{"formula": "Ca4Ta2O9", "sg": "P-3c1", "xc": "a calculation of effective masses (r2SCAN on HSE06's structure, without spin-orbit coupling)", "remark": "or more", "hole mass in the heaviest direction [mₑ]": 50}